crystal & space group & case & method & remark & formation enthalpy [eV] \\
\hline
La-Zn-Ga compound La$_{2}$Zn$_{7}$Ga & P$\bar{4}$m2 & neutral V$_{La}$, 30-site supercell, all Δμ = 0 relative to the elemental phases & SevenNet-0 (machine-learned potential) & - & 2.94 \\
TiSnPtS$_{6}$ (titanium tin platinum sulfide) & Cm & neutral Pt$_{i}$, 27-site supercell, all Δμ = 0 relative to the elemental phases & hybrid DFT (HSE06) & doubtful: it includes the strain energy of another functional's geometry & 1.35 \\
Ca-Mn-Bi compound CaMn$_{2}$Bi$_{2}$ & P$\bar{3}$m1 & neutral Mn$_{Bi}$, 30-site supercell, all Δμ = 0 relative to the elemental phases & DFT (r2SCAN) & - & 3.38 \\
InAl5Sb6 & Pm & neutral Sb-on-Al antisite (site 5 of 5), 24-atom cell, from the pure elements & MACE-MPA-0+D3(BJ) (machine-learned potential) & - & 1.11 \\